At the PET-OMat-S (machine-learned potential) level, the v_C (q = 0) defect in a sheet of CBiO3 (40-atom cell, μi = μi(pure element)) shows a formation energy of 7.22 eV. According to MS-PBEl, Mg3CuAl3Ge2 (P-62m) has a formation energy of -0.19 eV/atom. At the PET-OMat-S (machine-learned potential) level, Mn4ZnGaC2 (manganese zinc gallium carbide) (P-6m2) shows a formation energy of -0.15 eV/atom. According to PBEsol, the Va_Au (q = 0) defect in intermetallic V3Au2 (I4/mmm) (supercell of 25 atoms, under gold-rich conditions) has a formation energy of 1.63 eV. At the PET-OMat-S (machine-learned potential) level, intermetallic RuRhCo3 (Cm) shows a shear modulus (Hill average) of 110.0 GPa, a Young's modulus (Hill average) of 247.0 GPa, a Poisson's ratio (Hill average) of 0.123, a longitudinal speed of sound in a polycrystal of 4.921 km/s, a transverse speed of sound in a polycrystal of 3.226 km/s and an elastic Debye temperature of 460.0 K. At the PBEsol+DMFT level, a vanadium substitutional on silver in wurtz-stannite Ag2CdSiS4 (1/8 substitution) shows a largest lasting moment of a d shell in the paramagnet of 3.743 μB and a largest instantaneous moment of a d shell of 3.810 μB. At the HSE06 level, ordered CdSe0.375S0.125Te0.5 (Pm) (remark: doubtful: it includes the strain energy of another functional's geometry) shows an energy of mixing from Cd2SeTe and Cd2STe in the R3m structure of 0.767 meV/atom. At the r²SCAN+SOC level, the Zn_Al defect (site 2 of 2) in D022 vanadium trialuminide (1/27 substitution) shows a substitution energy of 0.41 eV. At the LDA level, intermetallic TiPd4 (I4/m) shows a density of states within about 0.2 eV of the Fermi level of 0.994 states/eV per atom. At the HSE06 level, the (10-10) face of intermetallic YNi2CuGa4 (R-3m) (5.8-Å-thick slab) (remark: doubtful: the cells may differ in a second way, such as a distortion that only some of them made, so their differences needn't come from the stated change) shows a work function of 4.01 eV. At the r²SCAN level, the (100) face of NiBiTe (nickel bismuth telluride) (Pmn21) (11.9-Å-thick slab) shows a density of states within about 0.2 eV of the Fermi level of 0.597 states/eV per atom. At the HSE06 level, the (10-10) face of intermetallic YbZnSn (P63mc) (11.9-Å-thick slab) (remark: doubtful) shows a density of states within about 0.2 eV of the Fermi level of 0.402 states/eV per atom. At the r²SCAN+rVV10 level, the Hf_Pt (q = 0) defect in Hf2PtS6 (hafnium platinum sulfide) (P-3m1) (36-atom cell, μi = μi(pure element)) (remark: doubtful: it includes the strain energy of another functional's geometry) shows a formation energy of -3.20 eV. According to rev-vdW-DF2, Sn4S2OSe3Te2 (Pm) has a formation energy of -0.39 eV/atom. According to PBEsol, the v_Nb (q = 0) defect (site 3 of 4) in ZrTaNb4N6 (zirconium tantalum niobium nitride) (P3m1) (48-atom supercell) has a density of states within about 0.4 eV of the Fermi level of 0.293 states/eV per atom. At the PBEsol level, the (100) face of BaAg2SnS2Se2 (C2) (4.1-Å-thick slab) shows a calculated band gap of 1.83 eV. At the HSE06 level, the (100) face of intermetallic V2Mo5 (C2/m) (9.6-Å-thick slab) (remark: doubtful: it includes the strain energy of another functional's geometry) shows a surface energy of 3.58 J/m2. At the r²SCAN+SOC level, the (100) face of Ta2WTiC4 (tantalum tungsten titanium carbide) (I-4m2) (4.4-Å-thick slab) (remark: doubtful) shows a work function of 3.34 eV. According to r²SCAN, Sr2MgPt4Ga3 (P-4m2) has a density of states within about 0.4 eV of the Fermi level of 0.431 states/eV per atom. At the MS-PBEl level, the O_N defect (site 2 of 3) in Ti2W3N5 (titanium tungsten nitride) (P-6m2) (1/20 substitution) shows a density of states within about 0.4 eV of the Fermi level of 0.328 states/eV per atom. At the DD-RSH-CAM level, a neutral F vacancy (site 2 of 3) in FrY2F7 (Cmmm) (30-atom cell) shows a calculated widest gap near the Fermi level of 6.979 eV, a calculated gap between filled and empty levels of 3.673 eV, a net spin moment of the cell of 1 μB and a largest spin moment on one atom of 0.045 μB. At the PET-MAD-S 1.6 (machine-learned potential) level, the Cu_Ga (q = 0) defect (3-fold site) in intermetallic La2Cu3Ga6 (P31m) (33-atom cell, μi = μi(pure element)) shows a formation energy of 1.04 eV. At the r²SCAN level, the Cu_Au defect in intermetallic Zr2PdAu (P4/mmm) (1/8 substitution) shows a lattice constant a of 4.345 Å, a lattice constant c of 3.967 Å, a mean distance from the doped site to its 12 nearest neighbours of 2.949 Å and a change in volume per atom of -0.709 %. At the PBEsol level, the (10-10) surface of SrTe (P63/mmc) (8.0 Å film) shows an ionization potential of 5.12 eV.